DFT results

[HSE06-D3(BJ)//r²SCAN+rVV10] SiO2(101) (α-cristobalite, 4.9 single silanols/nm²), reaction O-Zr(C5H5)(NMe2)2* + H2O2 → O-Zr(C5H5)(NMe2)(OOH)* + HNMe2 (co-reactant's ligand exchange; following O-H* + ZrCp(NMe2)3 → O-Zr(C5H5)(NMe2)2* + HNMe2; the grafted Zr is bonded to one O of the surface), A_cell = 1.63 nm² (remark: not checked against measurements): binding energy of the reactant to the surface (negative if bound) = -0.26 eV, ΔE from infinitely separated reactants to infinitely separated products = -0.69 eV, reaction energy from separated reactants to separated products at the most favorable site found = -0.87 eV, ΔE (separated reactants → adsorbed products, before desorption) = -1.18 eV, volatile by-product desorption energy = 0.50 eV
[HSE06-D3(BJ)//r²SCAN+rVV10] amorphous Si2N2O surface bearing 1.7 NH2 groups, 3.4 OH groups and 3.4 NH groups per square nanometer, etch step (*N)(*O)2Si(NH2) + HCl(g) → (*N)(*O)SiCl(NH2) + *OH (HCl breaking the Si-O back bond), at the silicon atom that originally has 1.63 and 1.64 Å Si-O bonds and 1.71 and 1.72 Å Si-N bonds, losing the 1.63 Å bond, 1.18 nm² per cell (remark: r2SCAN+rVV10 missed its lab check on barriers; a higher saddle may lie on the way; its edge-sharing tetrahedra may be unusually reactive; one patch of a glass that a learned potential made; one site of one small amorphous model; the saddle covers only a later part of the step; the surface is metastable, as it has a lower form): transition state energy ETS referenced to the free reactants = 0.43 eV
[rev-vdW-DF2 on r²SCAN+rVV10 geometries] non-crystalline SnO2, reaction Sn-O + NH3 → Sn-NH2 + H-O of one molecule with one Sn-O bond, for the bond with the lowest-energy transition state found (remark: barely checked against measurements; a learned potential made the glass; probably about 0.2 eV too low, to judge by coupled cluster on molecules; the search is unsure in glasses with a metal; the attacked bond doesn't fully break; includes the molecule's move from another atom, where it may react more easily): reaction barrier measured from the molecule's most stable state beside the bond = 0.50 eV
[PBE0-D3(BJ)//ωB97X-D3(BJ)] the gas-phase ion-pair formation e⁻ + BMe2Ph → BMePh⁺ + CH3⁻ + e⁻ (remark: not checked against measurements): thermodynamic threshold energy at 0 K = 10.13 eV
[DFT-HSE06] w-aluminium nitride, Mg_{Al}–Ti_{Al} complex, charge +1, spin 1/2, about Cs symmetry, nucleus: N with 3 Al at 1.91 Å and 1 Mg at 2.21 Å, with the most spin: ¹⁴N A-tensor eigenvalue of smallest magnitude = -14.4 MHz, principal component of A(¹⁴N) with the second-largest magnitude = -14.4 MHz, largest-magnitude principal value of the ¹⁴N hyperfine tensor = 78.6 MHz, core-polarization contribution to the ¹⁴N isotropic hyperfine coupling constant = -30.8 MHz
[RPBE//rev-vdW-DF2] reaction Cu(hfac)(cod)* → Cu(cod)* + hfac* on Al-terminated θ-CuAl2(001) precovered with 21.9 Cu per nm², 1.83 nm² cell, cod: 1,5-cyclooctadiene, hfac: hexafluoroacetylacetonate (remark: the surface itself rearranges; the layer rearranges into a lower form than its reference; an adsorbed state may be short-lived; it may split as it lands; the saddle has no imaginary mode on a rigid slab; counts from the reactant's rearranged layer; the layer is metastable; an earlier saddle may be higher; the reactant is unbound in this method, so this means little): Ea from the adsorbed reactant = 0.25 eV
[DFT-r2SCAN] non-crystalline In-Ga oxide of metal composition In:Ga = 3:1, O atom (bonded to 2 In and 1 Ga; 3.23 Å from the defect) at an O vacancy holding one H (charge -1; as H on metal; the missing O was bonded to 2 In and 2 Ga; nearest metals Ga at 1.8 Å, In at 2.3 Å, In at 2.6 Å, Ga at 3.4 Å and Ga at 3.5 Å) (remark: not checked against measurements; a learned potential made the glass; the structure isn't a minimum in HSE06; it may ionize in a larger cell; metals trap two of the electrons, and in HSE06 such forms are almost never as stable as charge +1; includes a lasting rearrangement of the glass; without the cell's charged background, about 0.2 eV higher per unit of positive charge; with the core hole its sign may differ): initial-state chemical shift of the O 1s binding energy from its mean in the defect-free film = 0.09 eV, initial-state ΔBE(O 1s) vs. the same atom without the defect = 0.23 eV
[rev-vdW-DF2] reaction chd* → cyclo[CH2CHCHCHCHCH]* + H* on Ir(111) precovered with 3.1 acac per nm², 1.61 nm² cell, acac: acetylacetonate, chd: 1,3-cyclohexadiene (remark: the layer has a lower arrangement that the search missed; the layer rearranges into a higher form than its reference, and a lower one may exist; the search may have missed a lower arrangement of the layer): length of the breaking C-H bond in the transition state = 1.46 Å, imaginary frequency of the transition state (magnitude, rigid slab) = 737 cm⁻¹, net charge on the adsorbate at the saddle point (Bader partitioning) = -0.06 e, zero-point energy correction to the forward activation energy = -0.08 eV
[RPBE//rev-vdW-DF2] reaction HiPr-amd* → iPr-amd* + H* on Ni/Si-terminated NiSi(010) (axes b < a < c), HiPr-amd: N,N'-diisopropylacetamidine, iPr-amd: N,N'-diisopropylacetamidinate (remark: may include a sideways shift of the top layer, which this method favours): Ea from the adsorbed reactant = 1.27 eV, transition-state energy relative to the gas-phase reactant = 0.93 eV
[DD-PBE0 on HSE06 geometries] HfSiO4 (I41/amd), vanadium (V, which isn't a vacancy) on Hf's site, charge 0, spin 1/2, about D2d symmetry, nucleus: O with 1 Si at 1.62 Å and 2 Hf at 2.12 to 2.26 Å, 4.04 Å from the atom with the most spin, mean of 8 alike (remark: the sign means little, as η is near 1): quadrupolar coupling constant χ of oxygen-17 = -2.84 MHz
[r²SCAN+rVV10] (2×1)-reconstructed Si(100) surface with one NH2/H pair on every dimer and all NH2 on the same side of the row, etch step (*Si)2(*SiH)Si(NH2) + H2O(g) + H2O(g) → (*Si)2Si(NH2)(OH) + *SiH2 + H2O(g) (H2O breaking the Si-Si dimer bond, with a second H2O as the proton's relay), A_cell = 1.18 nm² (remark: this method missed its lab check on barriers; the saddle may be that of another motion): activation energy from the adsorbed state = 1.69 eV, transition state energy ETS referenced to the free reactants = 0.53 eV, backward barrier from the surface-bound products = 2.07 eV
[HSE06 on r²SCAN geometries] amorphous In-Zn oxide (In:Zn = 1:5), Zn atom (bonded to 4 O; 3.52 Å from the defect) at an O vacancy holding one H (charge -1; as H on metal; the missing O was bonded to 2 In and 1 Zn; nearest metals In at 1.7 Å, Zn at 1.8 Å, In at 2.6 Å, Zn at 2.8 Å and In at 3.0 Å) (remark: such values missed their lab check; a learned potential made the glass; it may ionize in a larger cell; metals trap two of the electrons, and in HSE06 such forms are almost never as stable as charge +1): ⁶⁷Zn NQCC (C_Q) = 25.5 MHz